We ran PBE on a Nb3CN2(11-20) slab (P-6m2, no. 187) (film thickness 7.5 Å) and found that its electron work function is 4.0 eV.
When ordered Cd0.25Zn0.75Se0.5Te0.5 (Cmm2, no. 35) is calculated with PET-OMAD-S (machine-learned potential), the heat of formation is -0.5 eV/atom.